Within MEAM (force field), Mn2Co (space group I41/amd) (remark: not the ground state) is found to have a Hill-averaged shear modulus G$_{H}$ of 50.00 GPa, a Young's modulus E in the Hill approximation of 135.9 GPa, a c$_{11}$ of 201.3 GPa, a c$_{12}$ of 141.2 GPa, a c$_{13}$ of 139.8 GPa and a c$_{33}$ of 205.7 GPa.

Within PBEsol, RbCdGeAs$_{2}$(001) surface (space group P-1, No. 2) (t$_{film}$ = 12.2 Å) is found to have a CBM depth below vacuum of 3.07 eV.

A W-on-Zr substitution (WZr) in zirconium nickel silicide ZrNi$_{2}$Si$_{2}$ (space group P4/nmm, No. 129) (substituted fraction x = 1/8) was studied in HSE06, where its near-Fermi-level density of states (DOS, window half-width ≈ 0.4 eV) equals 0.313 states/eV per atom.

Within r2SCAN, Pb substituting for Mg (site 3 of 3) in Mg5Hf3 (space group P4/mmm) (1 in 20) (remark: doubtful) is found to have a ΔE$_{sub}$ of -0.28 eV.

intermetallic NbW$_{2}$(100) surface (space group Cmmm, No. 65) (t$_{film}$ = 6.4 Å) was studied in r2SCAN+rVV10 (remark: doubtful: it includes the strain energy of another functional's geometry), where its γ$_{surf}$ equals 4.20 J m-2.

A nanosheet of HfNAt was studied in HISS, where its ionization energy equals 5.93 eV.

A neutral O vacancy defect (VO) (site 1 of 6) in zirconium hafnium oxide Zr$_{3}$HfO$_{8}$ (space group Pmm2, No. 25) (24-atom host supercell, chemical potentials taken from the elemental phases) was studied in MACE-MPA-0+D3(BJ) (machine-learned potential), where its formation energy equals 6.16 eV.

Within LDA, a Si-on-Ga substitution (SiGa) (next to 2 As and 2 P) in Ga$_{3}$Al$_{4}$PAs$_{6}$ (space group Cm, No. 8) (substituted fraction x = 1/6) (remark: doubtful: it includes the strain energy of another functional's geometry) is found to have a ΔE$_{sub}$ of 1.19 eV.

intermetallic Ca$_{2}$CuAu (space group Cmmm, No. 65) was studied in PBEsol, where its near-Fermi-level density of states (DOS, window half-width ≈ 0.4 eV) equals 0.633 states/eV per atom, its Hill-averaged shear modulus G$_{H}$ equals 23.40 GPa, its Young's modulus E in the Hill approximation equals 60.63 GPa, its Poisson's ratio ν$_{H}$ in the Hill approximation equals 0.295, its longitudinal sound velocity v$_{l}$ (polycrystalline) equals 3.546 km/s and its transverse acoustic velocity v$_{T}$ in polycrystalline form equals 1.911 km/s.

Within rev-vdW-DF2, the hafnium titanium telluride Hf$_{2}$TiTe$_{6}$ (space group P-3m1, No. 164) is found to have a near-Fermi-level density of states (DOS, window half-width ≈ 0.4 eV) of 0.366 states/eV per atom.

Within HLE17, a Pd-on-Ag substitution (PdAg) (13-fold site) in intermetallic Ca$_{2}$ScAg$_{3}$ (space group P4/mmm, No. 123) (with 8.33% palladium) is found to have a near-Fermi-level density of states (DOS, window half-width ≈ 0.4 eV) of 0.860 states/eV per atom.

A Cd-on-Li substitution (CdLi) in antifluorite Li$_{2}$O (substituted fraction x = 1/32) was studied in HSE06, where its calculated max. energy gap near E$_{F}$ equals 4.012 eV, its calculated E$_{gap}$ (HOMO-LUMO) equals 1.165 eV, its net magnetic moment of the simulation cell (spin only) equals 1 μB and its maximum spin magnetic moment on a single atom equals 0.129 μB. When undoped Li2O (Fm-3m) is measured, the band gap is 8.0 eV (single crystal).

The (001) surface of ScGa2AlO6 (space group C2/c) (10.3 Å film) was studied in HSE06, where its calculated band-gap energy equals 4.25 eV.

Cd$_{2}$HgSSe$_{2}$(100) surface (space group Cmc2$_{1}$, No. 36) (t$_{film}$ = 12.8 Å) was studied in PBEsol, where its ionization energy equals 5.63 eV.

Within HSE06, a neutral Al-on-Sc antisite in ScAuAl (space group P-62c) (36-atom cell, from the pure elements) (remark: doubtful: it includes the strain energy of another functional's geometry) is found to have a formation energy of 1.42 eV.

Within PBEsol, a neutral Mg-on-Zn antisite defect (MgZn) in a sheet of intermetallic MgZnBi (simulation box of 24 atoms) (remark: doubtful) is found to have a vacuum work function of 3.83 eV.

Within MS0, a Mn-on-Cr substitution (MnCr) in scandium chromium hydride Sc$_{2}$CrH$_{6}$ (space group Fm-3m, No. 225) (substituted fraction x = 1/4) (remark: doubtful) is found to have a net magnetic moment of the simulation cell (spin only) of 0.109 μB and a maximum spin magnetic moment on a single atom of 0.014 μB.

A neutral Ir vacancy (site 3 of 4) in ZrTa2Ir9 (space group P4/mmm) (24-atom cell, from the pure elements) was studied in PET-OMat-S (machine-learned potential), where its formation energy equals 3.06 eV.

A S-on-Ge substitution (SGe) in zinc-blende SiGe (space group F-43m, No. 216) (substituted fraction x = 1/27) was studied in r2SCAN+SOC (remark: doubtful: it includes the strain energy of another functional's geometry), where its ΔE$_{sub}$ equals 1.46 eV.

Within HSE06, the (100) surface plane of manganese palladium phosphide MnPdP (space group P4/nmm, No. 129) (t$_{film}$ = 9.1 Å) is found to have a vacuum work function of 4.31 eV.

Within HSE06+D3(BJ), the molybdenum rhenium sulfide MoReS$_{4}$ (space group Cm, No. 8) (remark: doubtful: it includes the strain energy of another functional's geometry) is found to have an E$_{f}$ of -0.79 eV atom⁻¹.

A neutral In vacancy defect (VIn) (site 2 of 4) in In$_{4}$Al$_{3}$AsSb$_{6}$ (space group Cm, No. 8) (simulation box of 42 atoms) was studied in LDA, where its calculated E$_{gap}$ (HOMO-LUMO) equals 0.000 eV.

V(O)^{0} (3-fold site) in manganese tungstate (space group Cmcm) (36-atom simulation cell, with respect to the elemental phases) was studied in HSE06 (remark: not the ground state), where its formation energy equals 5.33 eV.

Within rVV10, a nanosheet of RhTeBr (space group P2$_{1}$/m, No. 11) (4 layers thick) is found to have a calculated E$_{g}$ (direct) of 0.563 eV.